Task: estimate the DFT (r2SCAN) result for a (1 1 0) slab of AlW₂ [No. 139].
Answer: γ_surf 2.25 J/m^2

Q: What does DFT (r2SCAN) give for a (1 1 1) slab of Pd₃Zr₇ [No. 123]?
A: The γ_surf is 1.82 J/m^2.

Q: What does DFT (r2SCAN) give for Hf5Ir3 [P6122]?
A: The total magnetic moment per atom is 0.00 μB/atom.

Task: estimate the r2SCAN+rVV10 result for Ta₂ScS₆ [No. 12].
Answer: mass density 5.35 g/cm^3, decomposition energy ΔEd (compound minus competing phases) 23 meV/atom, cohesive energy of the solid 5.78 eV per atom and density of states at the Fermi energy 0.36 per eV per atom

Task: estimate the hybrid DFT (HSE06) result for AlCdLa₃S₇ [No. 173].
Answer: formation enthalpy -1.91 eV per atom

Task: estimate the DFT (r2SCAN) result for PtNb₃Ta₄ [No. 123].
Answer: elastic shear modulus 78 GPa and elastic modulus (E) 209 GPa

Q: What does DFT (r2SCAN) give for Mn5Al6 [Immm]?
A: The mass density is 4.65 g/cm^3, the decomposition energy ΔEd (compound minus competing phases) is 54 meV/atom, the cohesive energy of the solid is 3.68 eV per atom and the density of states at the Fermi energy is 0.35 per eV per atom.

Q: What does r2SCAN (on a learned potential's structures, which DFT didn't relax again where its forces were small, with any size correction from that potential's own relaxations) give for α-VBiPbO₅?
A: The copper interstitial migration energy along the most favorable pathway is 0.504 eV.